Computed values

With r2SCAN+rVV10, we obtain for a free-standing (-101) film of 8 cation layers cut from monoclinic (P21/c) Hf0.5Zr0.5O2 (Hf and Zr in alternate planes, at -3% biaxial strain, bare) (remark: not checked against measurements) a longitudinal in-plane stress along the cell's 5.05 Å side in an equally strained bulk crystal (tension taken as positive) of -8.06 GPa, a bulk stress σyy at the same strain (y in-plane and perpendicular to the 5.05 Å cell edge, tension positive) of -11.45 GPa, an absolute off-diagonal in-plane stress σxy of the equally strained bulk crystal (x ∥ 5.05 Å lattice vector) of 0.05 GPa, a tensile (+) or compressive (−) surface stress along the cell's 5.05 Å axis of 1.07 N/m, a surface stress σs perpendicular to the 5.05 Å cell vector (negative if compressive) of 5.91 N/m and an absolute off-diagonal component of the surface stress tensor, with one axis along the 5.05 Å cell edge of 0.01 N/m.